Compound; System; Method; Remark; Activation barrier relative to the adsorbed reactant [eV]; Reverse activation energy relative to the separately adsorbed products [eV]
breakdown of CHCCHC* into CCHC* and CH* on an Ir(111) surface carrying a preadsorbed O layer of 5.8 atoms per nm²; 1.03 nm² cell; optB88-vdW//rev-vdW-DF2; "the same calculation in rev-vdW-DF2 missed its lab check on clean surfaces' barriers; the barrier may be too high, as the path starts above the reactants' lowest state; the layer rearranges into a higher form than its reference, and a lower one may exist"; 1.68; 1.59